DFT results

compound & symmetry & case & functional & density of states within about 0.4 eV of the Fermi level [states/eV per atom] \\
\hline
MoWCr2Ni2 & Imm2 & 1 + 1 superlattice & AM05 & 1.125 \\
Hf3Ru2Ir & P4/mmm & - & HSE06 hybrid DFT & 0.369 \\